MGGAC gives a (10-10)-oriented film of RhNaRb2Br6 (thickness: approx. 13 Å, indexing: ordered cell, substitution: Tl for outermost Rb) an ionization potential of 6.61 eV.
DFT-HSE06 gives the (100) surface of CaCu2GeSe4 in I-42m (9.1 Å film) an ionization potential of 5.51 eV.
DFT-PBEsol gives monoclinic Bi2AgO3F(010) in P21/m, monoclinic (thickness t = 3.5 Å) an ionization potential of 4.97 eV.
DFT-HSE06 predicts that tetragonal ordered Mg0.4Zn0.6S(100) in I-4m2, tetragonal (thickness t = 5.8 Å) has an ionization potential of 6.53 eV.